At the r²SCAN+U level, Tl3UF8 (I4/mmm) shows an electron mass (in the ab plane) of 34 m_e and an electron mass (along c) of 48 m_e.

At the r2SCAN level, alpha-AgI<sub>3</sub>O<sub>8</sub> shows an electron mass (along c) of 0.99 m_e, an electron mass (along a) of 1.3 m_e and an electron mass (along b) of 1.9 m_e.

At the r2SCAN level, YbPO4 (I41/a) shows an electron mass (in the ab plane) of 47 m_e.

According to r²SCAN+rVV10, K<sub>2</sub>AcNpS<sub>4</sub> (P2/m) has an electron mass (at 8° from [101]) of 0.62 m_e, an electron mass (along b) of 0.63 m_e and an electron mass (at 6° from [10−1]) of 1.2 m_e.

At the r2SCAN level, Na<sub>2</sub>HBO<sub>2</sub> (Cmcm) shows an electron mass (along b) of 0.67 m_e, an electron mass (along c) of 1.3 m_e and an electron mass (along a) of 1.8 m_e.

According to r2SCAN, LaGaTeO<sub>6</sub> (P-31c) has an electron mass (in the ab plane) of 0.57 m_e and an electron mass (along c) of 0.75 m_e.

At the r²SCAN+U level, Mn23FeO32 (P-1) shows an electron mass (at 21° from [101]) of 0.97 m_e, an electron mass (at 19° from [11−1]) of 1.5 m_e and an electron mass (at 18° from [1−1−1]) of 7.0 m_e.

According to r²SCAN+rVV10, C<sub>8</sub>H<sub>12</sub>FeK<sub>2</sub>N<sub>12</sub> (R-3) has an electron mass (in the ab plane) of 10 m_e and an electron mass (along c) of 3.2 m_e.

According to r2SCAN, PbHo2S4 (Pnma) has an electron mass (along b) of 1.1 m_e, an electron mass (along c) of 1.6 m_e and an electron mass (along a) of 2.4 m_e.

According to r²SCAN+rVV10, RuOClF (Imm2) has an electron mass (along b) of 0.19 m_e, an electron mass (along a) of 11 m_e and an electron mass (along c) of 31 m_e.

According to r2SCAN, LiBaYS<sub>3</sub> (Cmcm) has an electron mass (along a) of 0.33 m_e, an electron mass (along b) of 0.60 m_e and an electron mass (along c) of 0.82 m_e.

At the r2SCAN level, ZrTiCo2Sb2 (Pm) shows an electron mass (along b) of 1.7 m_e, an electron mass (at 5° from a) of 1.7 m_e and an electron mass (at 5° from the normal to the ab plane) of 1.8 m_e.